Q: What does PBEsol give for AgLiSO₄(100) surface (space group #82) (12.7-Å-thick slab)?
A: The ionization potential is 6.69 eV.

Task: estimate the PBEsol result for a neutral sulfur vacancy defect (next to 1 Ag, 1 Sc and 2 Zr) in ZrAgScS₄ (space group #74) (pure-element reservoirs, 28-atom supercell).
Answer: defect formation energy 3.34 eV

Q: What does rev-vdW-DF2 give for Si₄CGe₃(112̄0) surface (space group #156) (5.5-Å-thick slab) (remark: doubtful: it includes the strain energy of another functional's geometry)?
A: The surface energy is 0.76 J/m².

Q: What does PBEsol give for VAgBaTe₃ (space group #11)?
A: The longitudinal speed of sound in a polycrystal is 3.175 km/s, the transverse speed of sound in a polycrystal is 1.729 km/s and the elastic Debye temperature is 190.0 K.